DFT results

monoclinic hafnia, defect pair of a Ba dopant on a Hf site and a Ba dopant on a Hf site, charge -1, spin 1/2, about C1 symmetry, nucleus: O with 1 O at 2.01 Å and 3 Hf at 2.07 to 2.28 Å, 2.01 Å from the atom with the most spin | r²SCAN on HSE06 geometries (remark: this charge is never the stable one) | CQ(¹⁷O) -6.16 MHz | net unpaired spin inside the atomic Voronoi polyhedron 0.426 electrons
a-Ga-Zn-O (cation ratio Ga:Zn = 1:2), O atom (bonded to 2 Ga and 1 Zn; 3.43 Å from the defect) at interstitial H (charge -1; as a hydroxyl; nearest metals Zn at 2.4 Å, Zn at 2.6 Å, Zn at 2.6 Å, Zn at 2.6 Å and Zn at 2.7 Å) | DFT (r2SCAN) (remark: such values missed their lab check; a learned potential made the glass; metals trap two of the electrons, and in HSE06 such forms are almost never as stable as charge +1; includes a lasting rearrangement of the glass) | ¹⁷O quadrupole coupling constant (C_Q) 4.79 MHz | quadrupolar asymmetry parameter ηQ 0.67
amorphous InGaZnO4 (cooled at 270 K/ps), Zn atom (bonded to 4 O; 2.66 Å from the defect) at an O vacancy with one H 2.7 Å away (charge -1; as H on metal; the missing O was bonded to 1 In, 1 Ga and 1 Zn; the metals nearest to the vacant site are In at 1.3 Å, Ga at 1.6 Å, Zn at 2.7 Å, In at 3.1 Å and Ga at 3.4 Å) | LAK on r²SCAN geometries (remark: such values missed their lab check; a learned potential made the glass; metals trap two of the electrons, and in HSE06 such forms are almost never as stable as charge +1) | C_Q(⁶⁷Zn) -21.8 MHz
in-plane Mo diffusion along the coincidence interface between Rh(111) and Si-terminated 3C-SiC(111), coincidence-site match of 4:3 surface cells, θ = 30°, SiC strain 0.7%, 0.7% | DFT (r2SCAN) (remark: this method missed its lab check; an idealized interface) | ΔE_seg (reference: most stable solute site in bulk Rh, negative = segregation favored) -0.07 eV
monoclinic ZrO2(-111) hydroxylated to 2.3 terminal OH/nm² and 2.3 bridging OH/nm², with 2.3 H2O/nm², reaction O-H* + WF6 → O-WF5* + HF (first ligand exchange), computational cell spanning 1.33 nm^2 | r²SCAN+rVV10 (remark: not checked against measurements) | E(pre-reaction complex) − E(surface) − E(gas-phase reactant) -2.03 eV | energy of reaction ΔEr (reactants and products both separated) -1.48 eV | E_rxn at the preferred site among those considered (non-interacting reactants to non-interacting products) -1.59 eV | ΔE (separated reactants → adsorbed products, before desorption) -2.10 eV | energy change on desorption of the product molecule (adsorbed → gas) 0.62 eV
ZnEt2 adsorbed on GaN(10-10), with one F on each top Ga and one H on each top N, intact molecule, surface coverage 1.01 nm^-2 | HSE06-D3//r²SCAN+rVV10 (remark: not checked against measurements) | adsorption energy, negative when adsorption is favourable -0.87 eV
amorphous Al2O3 on (-201) β-Ga2O3, O atom (bonded to 3 Al at 1.76 to 2.04 Å; 1.7 Å from the defect's centre; 3.5 Å into the amorphous Al2O3 from the interface) at an O vacancy (charge +2; 1.9 Å into the amorphous Al2O3 from the interface) in a stack | PBEsol ΔSCF on HSE06 geometries (remark: atoms' shifts narrowly missed their lab check; one small model of the interface; the glass has partly ordered) | O 1s chemical shift relative to the same atom in the absence of the defect 1.60 eV | initial-state contribution to the O 1s core-level shift relative to the same atom without the defect 1.67 eV | O 1s chemical shift due to final-state effects, relative to the same atom in the defect-free system -0.07 eV
a Si dangling bond (backed by one Ge, one O and one Si) near the interface of HfO2/SiO2 on Si0.5Ge0.5(001) strained to Si, 0.7 Å into the Si0.5Ge0.5 from interface 1, the upper (001) face of Si0.5Ge0.5 against SiO2, total charge 0, reaction: Si• + HCl → Si-Cl + H | RPBE (remark: one path at one site in one model; the released atom ends up bonded, not free; not checked against measurements) | formation energy of the initial state from the neutral dangling bond and gas-phase HCl 1.46 eV
interfacial Ru in the Mo(110)/Ta-TaN(0001) coincidence interface (Ta-terminated TaN, WC structure type), one impurity atom per 1.05 nm², near-coincidence match of 15:14 surface cells, in-plane rotation 0.4°, misfit accommodated by straining TaN 1.4% and -0.7% | DFT-PBEsol (remark: the same calculation in r2SCAN missed its lab check; an idealized interface, with no sites tried inside the TaN) | change in ideal work of separation per segregant atom, Rice-Wang thermodynamic model, segregant on the TaN fracture surface (negative if embrittling) -0.06 eV
tetragonal ZnMgSe2 (P-4m2), Pd in an interstitial position, chemically ordered alloy, elemental reservoirs (Δμi = 0 for all species) | r²SCAN+rVV10 with HSE06 band edges (remark: a lower state may be missing; not checked against measurements) | formation energy with the Fermi level at midgap 1.23 eV | equilibrium charge state for a mid-gap Fermi level 0.00 e
N_O in the TiN(001)/a-HfO2/TiN(001) stack, interface #1, 4.5 Å from the electrode's outermost atomic layer, in amorphous HfO2, CN = 3 (Hf), 8.6×10¹³/cm² | LAK (remark: one site in one model; the defect moves or rebonds away from this site) | number of electrons transferred from the defect to the electrode (Bader) -0.40 | Bader effective charge of the N atom (negative = electrons gained) -1.75 e
dissociation of SiH3N(C(CH3)(NCH(CH3)2))(CH(CH3)2)* into iPr-amd* and SiH3* on the Cu(111) surface, iPr-amd: N,N'-diisopropylacetamidinate | rev-vdW-DF2 | N–Si distance in the transition state, breaking bond 2.50 Å | absolute value of the transition-state imaginary frequency, frozen slab 225 cm⁻¹ | net Bader charge on the adsorbate in the activated complex -0.32 e | zero-point vibrational energy correction to the forward reaction barrier -0.03 eV
GaMe3 adsorbed on AlN(10-10), with one F on each top Al and one H on each top N, coverage 1.08 per nm², intact | r²SCAN+rVV10 | energy cost of deforming the surface to its adsorbed geometry 0.04 eV | ΔE_def of the adsorbate 0.07 eV | interaction energy between the deformed adsorbate and the deformed surface -0.85 eV | nonlocal dispersion contribution to the adsorption energy -0.34 eV
metathesis reaction WH3Cl3 + SiH4 → WH4Cl2 + SiH3Cl in the gas phase | transition-state theory with Eckart tunneling on ωB97M-V//ωB97X-D3(BJ) (remark: not checked against measurements) | log₁₀[k∞(100 °C)/(cm³ molec⁻¹ s⁻¹)] -22.5 | log₁₀[k∞(200 °C)/(cm³ molec⁻¹ s⁻¹)] -20.5 | log₁₀[k∞(300 °C)/(cm³ molec⁻¹ s⁻¹)] -19.2 | log₁₀[k∞(400 °C)/(cm³ molec⁻¹ s⁻¹)] -18.3
orthorhombic Hf0.5Zr0.5O2 between TiN(111) electrodes with 5.6 more O per nm², N atom (bonded to 5 Ti at 1.98 to 2.12 Å; 2.2 Å from the defect's centre; 1.0 Å into the electrode from the electrode's outer plane that the polarization points towards) at a Ti vacancy (2.3 Å into the electrode from the electrode's outer plane that the polarization points towards) in a stack | r²SCAN ΔSCF (remark: atoms' shifts narrowly missed their lab check; one small model of the interface; the oxide has a head-to-head domain wall) | N 1s BE (vs. EF, calibrated to one measured line) 397.04 eV | N 1s binding energy shift with respect to the average peak position within the electrode without the defect 0.06 eV
monolayer HfSe2 on a polar monolayer of α-In2Se3-type Ga2Se3, 1×1 on 1×1 cells, the polar layer strained to fit, as the polar layer's dipole switches from away from HfSe2 to toward it | HSE06-D3(BJ) on r²SCAN+rVV10 geometries (remark: not checked against measurements) | Δ[φ(vacuum above) − φ(vacuum below)] 2.656 V
Si3H8* → SiH3SiH2SiH2* + H* on the Si-terminated tetragonal MoSi2(112) surface with 1.8 C6H6/nm² preadsorbed, periodic surface cell of 1.65 square nanometres | optB88-vdW//rev-vdW-DF2 (remark: the same calculation in rev-vdW-DF2 missed its lab check on clean surfaces' barriers; an adsorbed state may be short-lived) | activation barrier for the back reaction starting from separately adsorbed products 1.49 eV
CH2N on Al-terminated NiAl(100) | rev-vdW-DF2 | nearest-neighbour C_ads–Al_surf distance 2.09 Å | nearest-neighbour N_ads–Al_surf distance 1.86 Å | maximum C–H bond distance in the adsorbate 1.11 Å | C–N bond length in the adsorbate 1.46 Å
bare Ru(0001) slab, one impact of a neutral 50 eV Ar atom, incidence ⊥ surface, two top-layer Ru atoms 1.49 and 1.54 Å off the incident axis, slab T = 0 K, depth from the top host atom (+ below, − above) | r²SCAN molecular dynamics (remark: one trajectory, not a mean) | shortest projectile–atom distance in the 0.8 fs snapshot 4.10 Å | shortest projectile–atom distance in the 5 fs snapshot 3.50 Å | shortest projectile–atom distance in the 9.2 fs snapshot 2.93 Å | shortest projectile–atom distance in the 13.4 fs snapshot 2.39 Å | shortest projectile–atom distance in the 17.8 fs snapshot 1.94 Å | shortest projectile–atom distance in the 22.7 fs snapshot 1.65 Å
cubic AlSb (aluminum antimonide) (F-43m), Nb dopant on an Al site, using elemental reference phases for the atomic chemical potentials | r²SCAN+rVV10 with HSE06 band edges (remark: not checked against measurements) | formation energy with the Fermi level at midgap 2.21 eV | equilibrium charge state for a mid-gap Fermi level 0.00 e
nitrogen vacancy (V_N) in the vicinity of the Al2SiO5/GaN(0001) interface, interface 1: Ga-polar GaN(0001) against Al2SiO5, site 1.5 Å into GaN with 4 Ga neighbours | hybrid DFT (HSE06) (remark: one site in one model; one charge is only metastable; the defect moves or rebonds away from this site; this method missed its lab check; includes rebonding) | ET,vert(0→+1) − EV(GaN) 1.78 eV | E_rel (q: 0 → +1, after the vertical transition) 1.66 eV | ΔQ between the relaxed geometries of charge states +1 and 0 16.8 amu^½ Å
α-cristobalite SiO2(101) with 4.9 single silanols per nm², band of the bend of OH bonded to Si (mixed with the Si-O stretch of OH bonded to Si; motion of the slab's own bonds; the lower in wavenumber of 2 such; one mode per cell) at the reacting site before the step Hf-O-H* + ZnEt2 → Hf-O-ZnEt* + C2H6 (earlier: HfCl4 binds at O-H and loses Cl as HCl, then H2O replaces the grafted group's Cl with OH, releasing HCl (three times)), 1.6 nm² cell | r²SCAN+rVV10 (remark: such values missed their lab check in r2SCAN+rVV10) | harmonic frequency 896 cm⁻¹
gaseous LaCp2H⁻, doublet, anion of: bis(cyclopentadienyl)hydridolanthanum | ωB97X-D3(BJ) | zero-point energy 4.661 eV
gas-phase abstraction SiH(N(CH3)2)3 + Cl → SiH(N(CH2)(CH3))(N(CH3)2)2 + HCl | ωB97X-D3(BJ) | newly formed Cl–H bond distance in product 2 1.28 Å | Cl–H Mayer bond order in the second product (new bond) 0.99 | Hirshfeld charge of the chlorine atom in the second product -0.13 e
alpha-aluminum oxide (R-3c), defect pair of a Zn dopant on an Al site and a Si dopant on an Al site, charge +1, spin 1/2, about C1 symmetry, nucleus: Zn with 6 O at 1.92 to 2.24 Å, part of the defect, 2.07 Å from the atom with the most spin | hybrid DFT (HSE06) (remark: the isotropic part lacks core polarization) | ⁶⁷Zn isotropic hyperfine interaction A_iso -75.2 MHz | Zn-67 anisotropic HFCC A_dip (A∥ = A_iso + 2A_dip) -19.4 MHz
wurtzite ZnO(10-10) hydroxylated to 3.0 terminal and 3.0 bridging OH plus 3.0 adsorbed H2O per nm², surface Zn atom (bonded to 3 O, and to S of the adsorbate; 1.4 Å below the adsorbate-free surface's top heavy atom) beside reacted EtSH (split into C2H5S (on Zn) and H2O (with OH from the slab, with no bond to the surface)), coverage = 0.75/nm2 | r²SCAN ΔSCF on r²SCAN+rVV10 geometries (remark: its lab check passed, but had no case like this; its calibration, in a metal, may not carry over; other products may be lower) | Zn 2p3/2 binding energy (referenced to the vacuum level of the adsorbate-free surface, calibrated to one measured line) 1025.74 eV
perovskite BaZrO3:Zn,Nb (1 Zn_Zr + 2 Nb_Zr per 8 f.u.), most favorable arrangement found, cell and ions relaxed, space group P4/m, referred to pseudo-cubic axes a ≤ b ≤ c | PBEsol on r²SCAN+rVV10 geometries (remark: not checked against measurements; its symmetry isn't settled) | site-averaged aa component of the Nb Born effective charge tensor 7.34 e | ⟨Z*bb⟩ of Nb 6.88 e | mean Nb Born charge Z* parallel to the c axis 6.88 e | site-averaged aa component of the Zr Born effective charge tensor 6.25 e | ⟨Z*bb⟩ of Zr 6.25 e | mean Zr Born charge Z* parallel to the c axis 6.25 e
sulfur replacing one host atom in the outermost plane of the titanium (0001) surface | rev-vdW-DF2 (remark: this method missed its lab check on pure metals; magnetic, but relaxed without spin) | energy to replace one titanium atom with sulfur, using gaseous H2S minus H2 as the source and solid titanium as the sink -2.97 eV | segregation energy relative to the equivalent site 4.5 Å below the surface (negative if this site is favored) -1.39 eV
a-In-Zn-O (cation ratio In:Zn = 1:2), In atom (bonded to 5 O at 2.07 to 2.28 Å) (the higher in coupling of 2 such), defect-free quenched configuration #6 | LAK on r²SCAN geometries (remark: such values missed their lab check, which had only other elements; a learned potential made the glass; the sign means little, as η is near 1) | C_Q(¹¹⁵In) 279 MHz
Si-Si ring-bond scission of SiH2-SiH2 in cyclic SiH2(SiH2)5 by F⁻ in water (a-Si cluster model), 3 added explicit waters, c(etchant) = 1 mol/L, along the associative path | ωB97M-V/SMD//B3LYP-D4 (remark: this method missed its lab check; no saddle was found, so a constrained structure stands in for it) | electronic energy of TS2 (Si–Si bond cleavage) relative to separated reactants 26.9 kJ mol⁻¹ | Eel(TS3, Si–O forming) − Eel(separated reactants) 25.6 kJ mol⁻¹
fluorine-on-oxygen substitutional defect in amorphous indium-gallium-zinc oxide (In:Ga:Zn molar ratio of 5:1:6), originally fourfold-coordinated O site, 2.03 Å to In, 2.05 Å to Zn, 2.09 Å to In, 2.44 Å to Zn | HSE06 (relaxed in HSE06) (remark: a learned potential made the glass; not checked against measurements; one site in one model) | Fermi level, counted upwards from the conduction band minimum, at which the ion takes two electrons and parts into a neutral O vacancy and a distant ion (charge +1) 0.34 eV
an extra S atom in amorphous TiSi, in one cell, at the highest saddle of the easiest endless path, with nearby atoms Ti 2.16, Si 2.33, Ti 2.42, Si 2.43, Ti 2.45 Å away, without zero-point energy | RPBE on rescaled r²SCAN geometries (remark: not checked against measurements; a site's energy may be too low, if the glass itself settled; a most stable site has a host atom moved to another place, and a lower one may have been missed; for H in metallic glasses such barriers are mostly above the measured ones; a learned potential made the glass) | diffusion activation energy ED 2.48 eV